Relaxed structures from a DFT study of the gas-phase protolysis Pt(CH3)3Cp + N2H4 → Pt(NH2NH)(CH3)2Cp + CH4

They can include metastable forms and fragments. Learned potentials proposed many of the starting structures.

A free molecule (7 C, 14 H, 2 N and 1 Pt atoms, singlet), relaxed in ωB97X-D3(BJ):
24
pbc="F F F"
Pt -0.157 -0.042 -0.114
C -2.026 -0.043 -0.956
H -2.491 0.953 -0.917
H -2.66 -0.752 -0.401
H -1.964 -0.354 -2.009
C -0.04 1.901 -0.732
H -0.816 2.519 -0.254
H -0.169 1.969 -1.823
H 0.95 2.305 -0.465
C 1.952 -0.806 0.506
H 2.629 -0.251 1.154
C 1.024 -1.818 0.913
H 0.813 -2.112 1.941
C 0.372 -2.323 -0.236
H -0.394 -3.097 -0.25
C 0.905 -1.637 -1.384
H 0.632 -1.813 -2.424
C 1.885 -0.717 -0.921
H 2.474 -0.047 -1.547
N -1.118 0.594 1.538
H -1.918 1.149 1.255
N -0.357 1.427 2.385
H 0.155 2.145 1.875
H 0.32 0.848 2.866
